Calculated properties

We ran r2SCAN on an ordered alloy with Y on 1 of 8 Al sites in AlN (aluminum nitride) in P63mc (wurtzite structure, neutral Al7YN8 cell of symmetry P3m1, in tension along [0001], other stresses relaxed) and found that its d(Al–N) of the most stretched bond at tensile strain ε = 0% is 1.944 Å, its d(Al–N) of the most stretched bond at tensile strain ε = 1% is 1.956 Å, its d(Al–N) of the most stretched bond at tensile strain ε = 2.5% is 1.977 Å, its d(Al–N) of the most stretched bond at tensile strain ε = 5% is 2.020 Å, its d(Al–N) of the most stretched bond at tensile strain ε = 7.5% is 2.075 Å and its d(Al–N) of the most stretched bond at tensile strain ε = 10% is 2.152 Å.